Computed values

Crystal	Space group	Case	Method	Remark	Result
Cu2CdGeTeSe3	Cm	-	HSE06 hybrid DFT	-	theoretical direct gap E_g^dir 0.79 eV
monoclinic AlMoPO7	P21/c	-	r²SCAN+rVV10	-	net magnetic moment μ 0.00 Bohr magnetons per atom
trigonal Fe4Ge3	P-3m1	-	r2SCAN meta-GGA	-	enthalpy of formation -0.01 eV/atom
rutile germanium dioxide	-	-	the Wannier-Mott model (on r²SCAN's masses and permittivity)	by the Wannier-Mott model	theoretical exciton binding energy E_b accounted for in the optical band gap 0.19 eV
orthorhombic In2SiO5	Immm	-	r2SCAN meta-GGA	-	atomic volume 12.0 Å3/atom
rhombohedral MgMn2MoO6	R-3m	-	r²SCAN+U	-	highest magnetic moment on any atom 3.12 Bohr magnetons; net magnetization 0.00 T; FM stabilisation energy against the most favourable competing order -35 meV per magnetic atom
cubic ScNi3H	Pm-3m	double counting: fixed, bands: pbesol, kelvin: 600	PBEsol+DMFT at 600 K with a fixed double counting	-	smaller of the magnetic-ion shares of the valence and conduction band edge states in DMFT, taken as 0 when no gap exists or a wide band sets it 0.00 %
TiBi2	I4/mcm	-	r²SCAN+rVV10	-	shear modulus 42.1 GPa; elastic modulus (E) 107 GPa
tetragonal CrNb5O4	P4/mmm	-	r2SCAN meta-GGA	-	atomic volume 13.1 Å3/atom
hexagonal W2Mo2Mn3	P6/mmm	-	PBEsol+DMFT at 600 K with a fixed double counting, paramagnetic	-	gap in the paramagnetic DMFT spectral function 0.0 eV; mass renormalisation factor within DMFT 1.88; DMFT Sommerfeld coefficient C_el/T per formula unit 50.2 mJ/(mol K²); highest DMFT-calculated instantaneous local moment along the quantization axis 2.25 Bohr magnetons; maximum single-axis long-lived local moment of the paramagnetic phase from DMFT 0.98 Bohr magnetons
NiCoSnO5	Cc	-	r²SCAN+U+rVV10	-	enthalpy of formation -1.28 eV/atom
rhombohedral Cr6Pt	R-3	-	r2SCAN meta-GGA	-	net magnetic moment μ 0.00 Bohr magnetons per atom
MnCoNi2Be2	P4mm	-	r2SCAN meta-GGA	-	density ρ 7.11 g cm⁻³; ΔE vs. competing phases 68 meV per atom; E_coh per atom 4.45 eV/atom; electronic DOS g(E_F) 0.31 per eV per atom
CuPO4	P21/c	no spin	HSE06 hybrid DFT	-	atomic volume 11.7 Å3/atom
cubic HfFeRh2	Fm-3m	-	r2SCAN meta-GGA	-	atomic volume 15.2 Å3/atom
triclinic RbCo5Ti5F36	P-1	-	r²SCAN+U	-	theoretical electronic band gap 2.40 eV
trigonal Ca2ScAsS2	P3m1	-	r²SCAN+rVV10	-	enthalpy of formation -2.17 eV/atom
Cd3Cr8GeS16	P-4m2	-	r2SCAN meta-GGA	-	atomic volume 19.5 Å3/atom
orthorhombic Cu5GaO3S	Cmc21	-	r²SCAN+rVV10	-	net magnetic moment μ 0.00 Bohr magnetons per atom
monoclinic Ru2SiO7	C2/c	-	r²SCAN+rVV10	-	highest magnetic moment on any atom 0.97 Bohr magnetons; net magnetization 0.00 T; FM stabilisation energy against the most favourable competing order -138 meV per magnetic atom
monoclinic Ca5ZnO6	C2/m	-	r2SCAN meta-GGA	-	compression modulus 124 GPa
rhombohedral CoMnO3	R-3	-	derived from the RPA on the spins' coupling (on r²SCAN+U's orbitals)	-	unsigned energy separation between parallel spin alignment and the most energetically favourable other spin arrangement (RPA) 84 meV per magnetic atom
hexagonal ThFe2GeC	P63/mmc	-	r2SCAN meta-GGA	-	net magnetic moment μ 0.00 Bohr magnetons per atom
trigonal ZnHfRuO6	P321	-	r2SCAN meta-GGA	-	atomic volume 11.2 Å3/atom